When an isolated pair of neutral Re and Tl atoms (lowest electronic state found, relative to the separate atoms) is calculated with scalar-relativistic PBE0 (remark: not checked against measurements; lacks spin-orbit coupling, which matters here), the V(r = 1.2 Å) is 143.1 eV, the V(r = 1.3 Å) is 94.72 eV, the V(r = 1.4 Å) is 63.45 eV, the V(r = 1.5 Å) is 42.33 eV, the V(r = 1.6 Å) is 28.16 eV and the V(r = 1.8 Å) is 11.84 eV.

When interstitial oxygen near the interface between SiO2 and Si(110) (5.7 Å into amorphous SiO2 from interface 2, bonded to 1 H + 1 O at charge 0 and to 1 H + 1 Si at charge -2) is calculated with TASK (remark: one site in one model; the defect moves or rebonds away from this site; not converged with the cell's size; the same calculation in HSE06 missed its lab check), the U_eff = E(q+1) + E(q−1) − 2E(q) at q = -1 is -1.12 eV.

When the band of the O-H stretch of OH bonded to Ru (one mode per cell) at the reacting site after the step O-Ru(C5H5)* + H2O + H2O → O-Ru(OH)* + CpH + H2O (earlier: RuCp2 binds at O-H and loses Cp as CpH) on α-cristobalite SiO2(101) surface with 4.9 single silanol groups per nm² (in-plane cell area of 1.6 nm²) is calculated with GGA-PBEsol (remark: such values missed their lab check in r2SCAN+rVV10; the product may have lower forms), the harmonic vibrational wavenumber ν̃ is 3699 cm⁻¹.

When silicon dangling bond backed by one germanium, one oxygen and one silicon atom near the interface of HfO2/SiO2 on Si0.5Ge0.5(001) strained to the silicon lattice (0.4 Å into the Si0.5Ge0.5 from interface 4, the lower (001) face of Si0.5Ge0.5 against SiO2, total charge 0, reaction: Si• + HF → Si-F + H) is calculated with RPBE (remark: one path at one site in one model; not checked against measurements), the E(separated products) − E(separated reactants) is -0.03 eV.

We ran DD-RSH-CAM on a Li_{As} center in monoclinic As2Se3 (space group C2/m) (Wyckoff letter i, multiplicity 4, bonded to 6 Se, mean bond length 2.68 Å) (remark: a further charge may be stable; this method missed its lab check) and found that its q_max (stable charge states) is 0.00 e and its lowest value of q among the stable charge states is -2 e.

We ran TASK on r²SCAN+rVV10 geometries on 2H-MoTe2 (P63/mmc) with I on 1% of the Te sites (2.6×10²⁰ cm⁻³) (bulk layered crystal, periodic array of neutral dopants, at the undoped r2SCAN+rVV10 lattice, no spin-orbit coupling) (remark: the same calculation in HSE06 missed its lab check) and found that its theoretical doping-induced change in the separation of the host-like conduction and valence band edges is -0.017 eV.

We ran harmonic transition-state theory on rev-vdW-DF2 on CoCl2* dissociation to CoCl* and Cl* on the Co/Si-terminated CoSi(100) surface at a preadsorbed I coverage of 5.1 nm⁻² (in-plane cell area 1.17 nm²) (remark: this method missed its lab check on clean surfaces' barriers; the layer rearranges into a higher form than its reference, and a lower one may exist; the search may have missed a lower arrangement of the layer) and found that its decadic logarithm of the forward rate coefficient in s⁻¹ at 200 °C is 7.1, its decadic logarithm of the forward rate coefficient in s⁻¹ at 300 °C is 8.0, its decadic logarithm of the forward rate coefficient in s⁻¹ at 400 °C is 8.6, its log10 of the reverse reaction rate per site in s⁻¹ at unit coverages and 300 °C is 8.3 and its log10 of the reactive sticking probability at 300 °C, assuming no blocking by the layer is 0.0.

When the reaction Zr(C2H5)3* + F* + Zn(C2H5)2(g) → Zr(C2H5)4* + ZnF(C2H5)(g) at a top Zr atom (originally bonded to 6 F) on β-ZrF4 (-111) surface (surface area of 1.80 nm² per cell) is calculated with r²SCAN+rVV10 (remark: not checked against measurements), the reaction energy of ligand uptake is 1.47 eV.

When an added Mg atom (bonded to 3 O at 1.84 to 1.99 Å; 3.2 Å into the amorphous SiO2 from the electrode's outer plane) at Mg on Si's site (3.2 Å into the amorphous SiO2 from the electrode's outer plane) in a stack of Mo(110)/a-SiO2/Mo(110) stack with 1.8 extra O atoms per nm² is calculated with LAK ΔSCF on r²SCAN geometries (remark: atoms' shifts narrowly missed their lab check; one small model of the interface; the stack has a lower, rebuilt form; includes a wider rearrangement of the stack; the oxide's binding energies are probably too high), the Fermi-level-referenced Mg 2p binding energy (calibrated with one measured line) is 50.86 eV.

When Mg-substituted 4H-SiC (P63mc, 2.78% of C atoms replaced, dopant density 1.3×10²¹ cm⁻³) (periodic array of neutral dopants, site beside 4 Si (quasi-cubic), at the undoped r2SCAN lattice, site symmetry 1, no spin-orbit coupling) is calculated with LAK on r²SCAN geometries (remark: not checked against measurements; another form is close in energy, and other methods may prefer it), the theoretical centroid of the lowest in-gap impurity band above the VBM is 1.56 eV, the theoretical E_min(IB) − E_VBM for the lowest in-gap impurity band is 1.34 eV, the theoretical EIB,top − E_VBM for the lowest in-gap impurity band is 1.74 eV, the lowest in-gap IB filling is 100 %, the Mg-projected weight of the lowest gap impurity band is 5 % and the share on Mg's neighbours of the lowest impurity band in the gap is 43 %.

When the reaction CCCHC(C)O* → CHCC* + CCO* on Al/Cu-terminated η2-CuAl(001) (axes b < c < a) is calculated with harmonic transition-state theory on r²SCAN+rVV10//rev-vdW-DF2 (remark: the same calculation in rev-vdW-DF2 missed its lab check on barriers; a much lower path may exist), the log10 of the reverse reaction rate per site in s⁻¹ at unit coverages and 300 °C is 7.6.

When an ordered monolayer of the alkyne C12H5F17 (R-C≡CH → RCC* + ½ H2, R = 1H,1H,2H,2H-perfluorodecyl) on Cu(100) (clean surface) (2.25 molecules/nm², 1 per cell) is calculated with rev-vdW-DF2 (remark: this kind of calculation missed its lab check; such changes were mostly too negative), the work-function modification Δϕ due to the coating is -0.28 eV.

When Ca on Al's site next to Si on Al's site in α-Al2O3 (space group R-3c) (charge +2, spin 1, about C1 symmetry, nucleus: Si with 6 O at 1.80 to 1.84 Å, part of the defect, 5.28 Å from the atom with the most spin) is calculated with DD-PBE0 on HSE06 geometries, the Voronoi spin population of the atom is 0.000 electrons.

When a C atom (bonded to 3 H and C) of intact adsorbed HNEtMe on pristine TiN(100) (areal coverage of 0.86 per square nanometer) is calculated with RPBE ΔSCF on r²SCAN+rVV10 geometries (remark: its lab check passed, but had no case like this; the hole is probably overscreened in this small cell), the C 1s BE (vs. EF, one-point calibration to experiment) is 286.29 eV.

When HBr-mediated Ge–Se bond scission in the GeSe model cluster GeH2(OH)-SeGeH3 in water (direct reaction with 1 M pre-associated etchant without forming an adduct, 3 extra explicit solvent waters) is calculated with LC-ωPBE-D3(BJ)/SMD//B3LYP-D4 (remark: this method missed its lab check; the vibrations don't confirm a saddle), the relative free energy of the TS (Ge-Br formation and Ge-Se cleavage, separated reactants = 0, 25 °C) is 66.7 kJ mol⁻¹.

When wurtzite ZnO with indium substituted on 8.33% of cation sites and a compensating cation-vacancy concentration of 4.17% of cation sites (fully relaxed, single Zn42In4O48 SQS) is calculated with r²SCAN+rVV10 (remark: not checked against measurements), the thickness coupling coefficient kt² is 17.9 %.

When a surface Ti atom (bonded to 5 O, and to Cl of the adsorbate; 0.7 Å below the adsorbate-free surface's top heavy atom) beside intact adsorbed AlMe2Cl on clean (101)-oriented anatase-type TiO2 surface (areal coverage of 0.86 per square nanometer) is calculated with r²SCAN on r²SCAN+rVV10 geometries (remark: less sure, as electrons probably drifted into a level that the hole pulls down), the atoms-in-molecules (AIM) charge on Ti with the core vacancy present and its charge counted is 2.06 e.

When an additional copper atom in the amorphous W4N matrix (largest-void insertion with ionic relaxation, mean of the per-site values) is calculated with r²SCAN (remark: this method missed its lab check; a learned potential made the glass; an estimate, as the glass settled further at some sites; single hops understate the barrier to diffusion), the E_sol at the saddle point of the easiest hop, referenced to bulk Cu is 2.89 eV.

We ran DD-PBE0 on HSE06 geometries on a Hf_{Ga} center in zinc-blende GaAs (space group F-43m) (charge 0, spin 1/2, about D2 symmetry, nucleus: Ga with 4 As at 2.44 to 2.45 Å, 8.04 Å from the atom with the most spin, mean of 4 alike) and found that its Voronoi spin population of the atom is 0.003 electrons.

When orthorhombic AlLuSi (space group Cmcm) (monocrystalline, zero surface specularity, mean over crystallographic orientations) is calculated with r²SCAN + a Boltzmann size-effect model (remark: not checked against measurements; its bulk resistivity comes from a calculation that missed its lab check), the resistivity of a 5 nm wide square wire at 295 K is 60.6 uOhm cm, the resistivity of a 10 nm wide square wire at 295 K is 38.5 uOhm cm, the resistivity of a 20 nm wide square wire at 295 K is 27.3 uOhm cm and the resistivity of a 50 nm wide square wire at 295 K is 20.6 uOhm cm.

We ran HSE06 on r²SCAN geometries on an In atom (bonded to 5 O at 2.12 to 2.23 Å) in non-crystalline In-Zn oxide of metal composition In:Zn = 2:1 (non-defective cell, melt-quench realization 6) (remark: such values missed their lab check, which had only other elements; a learned potential made the glass) and found that its ¹¹⁵In quadrupolar coupling constant C_Q is 124 MHz.

When the reaction HBr(g) → HBr(surface, split or whole) on initially bare hexagonal La2O3(0001), after adsorbing 11.6 HBr per nm² (1.20 nm² cell) is calculated with RPBE//r²SCAN+rVV10 (remark: not checked against measurements; a rebuilt layer, which a real surface needn't reach), the average reaction energy from zero to this coverage is -1.53 eV and the mean energy of reaction for raising the coverage from 7.5 per nm² to this value is -1.43 eV.

When interstitial Ar in wurtzite BeO (space group P63mc) is calculated with G0W0 from r²SCAN + r²SCAN relaxation energies (remark: the carriers may be the host's own; a lower state may be missing; an unsure finite-size correction; the host's gap may be too narrow; the carriers probably lie mostly on the host's atoms; the guest may have taken a host atom's site; not converged with the cell's size; not checked against measurements), the ε(2+/0) − Ev is 3.90 eV.

When Al/Ir-terminated IrAl(110) with one Ir atom 0.3 Å below the surface replaced by Rh is calculated with rev-vdW-DF2, the height of Rh relative to the top atomic plane of the clean surface is -0.25 Å, the off-site displacement of Rh is 0.00 Å, the distance between Rh and the closest Al atom is 2.49 Å, the distance between Rh and the closest Ir atom is 2.97 Å, the Bader charge of the rhodium atom is -1.57 e and the largest atomic displacement in the host lattice is 0.02 Å.

When the adsorbed product of the step O-H* + O-HfCl3* → (O)2HfCl2* + HCl (earlier: HfCl4 binds at O-H and loses Cl as HCl) on hydroxylated (001) face of monoclinic-phase HfO2 bearing 7.6 bridging OH groups per square nanometer (areal coverage of 0.95 per square nanometer) is calculated with r²SCAN on r²SCAN+rVV10 geometries (remark: the product may have lower forms), the adsorption-induced vacuum level shift ΔE_vac (relative to the surface without adsorbate) is 0.72 eV.

When a Cr_{Al} center in wurtzite AlN (space group P6_3mc) (net magnetization 4 μB (q = -1), 5 μB (q = -2)) is calculated with HISS (remark: such values missed their lab check), the Franck–Condon relaxation energy in charge state -1 after a vertical transition from charge state -2 is 0.80 eV, the electron–phonon coupling strength (Huang–Rhys factor) in charge state -1, from the geometry of charge state -2 is 14, the 1D effective phonon energy ħΩ, charge -1, -1/-2 CCD is 49 meV, the Franck–Condon relaxation energy in charge state -2 after a vertical transition from charge state -1 is 0.76 eV, the electron–phonon coupling strength (Huang–Rhys factor) in charge state -2, from the geometry of charge state -1 is 14 and the 1D effective phonon energy ħΩ, charge -2, -1/-2 CCD is 45 meV.

When the surface reaction CHCHCCHC_ads → CHCHCCH_ads + C_ads at the Al-terminated (100) surface of NiAl is calculated with RPBE//rev-vdW-DF2, the activation barrier relative to the adsorbed reactant is 1.27 eV.

When an O atom (bonded to 1 Ga and 2 Zn; 3.02 Å from the defect) at an O vacancy (charge +2; the missing O was bonded to 3 Ga and 1 Zn; nearest metals Ga at 2.4 Å, Ga at 2.4 Å, Ga at 2.5 Å, Zn at 2.7 Å and Zn at 3.0 Å) in non-crystalline Ga-Zn oxide of metal composition Ga:Zn = 2:1 is calculated with LAK on r²SCAN geometries (remark: such values missed their lab check; a learned potential made the glass; includes a lasting rearrangement of the glass), the ¹⁷O C_Q is 5.15 MHz.

When the reaction Ir(EtCp)(CO)2* → Ir(EtCp)(CO)* + CO* on Ir(111) precovered with 7.4 O per nm² (in-plane cell area 1.61 nm²) is calculated with RPBE//rev-vdW-DF2 (remark: the saddle has no imaginary mode on a rigid slab; the reactant is unbound in this method, so this means little), the activation barrier relative to the adsorbed reactant is 0.42 eV.

When an ordered monolayer of the thiol C6H6S (R-SH → RS* + H*, R = phenyl, H* on a surface anion) on pristine (010) surface of β-Ga2O3 (4.37 molecules/nm², 3 per cell) is calculated with rev-vdW-DF2 (remark: not checked against measurements; the uncoated surface has a lower, rebuilt form), the energy of reaction per attached molecule starting from the unfunctionalised substrate and the gas (negative if downhill) is -2.16 eV and the ΔE_rxn per unit area (vs uncoated surface + gas, negative if exothermic) is -9.4 eV/nm².

We ran r²SCAN molecular dynamics on a knocked-on gallium atom in GaInAs2 (single 24.8 eV PKA trajectory in CuAu-ordered zinc blende, 144-atom cell, T = 0 K, struck atom bonded to 4 As, kick [0.32 -1 -0.62] at 23° from the nearest bond, line passing 1.0 Å from the As atom 2.3 Å ahead) and found that its final number of arsenic vacancies (V_As) is 0.00, its final number of gallium vacancies (V_Ga) is 0.00, its final number of indium vacancies (V_In) is 1, its number of surviving interstitials, off-site atoms and antisites is 3, its number of replacement atoms (excluding antisites) is 0.00 and its final displacement of the primary knock-on atom is 0.3 Å.

When an O atom (neighbours In at 2.08 Å (which has 5 O), In at 2.12 Å (5 O), In at 2.12 Å (6 O); 2.32 Å from the defect) at an O vacancy (charge +2; the missing O was bonded to 3 In and 1 Ga; nearest metals In at 2.4 Å, In at 2.5 Å, In at 2.5 Å, Ga at 2.5 Å and Ga at 3.2 Å) in a-InGaZnO (In:Ga:Zn = 1:4:1) is calculated with LAK with a full core hole on r²SCAN geometries (remark: such values missed their lab check; a learned potential made the glass; includes a lasting rearrangement of the glass), the O K-edge onset energy relative to that of the same atom in the defect-free cell is -0.69 eV and the O K-edge XANES centroid shift (same atom, with defect minus without) is -0.34 eV.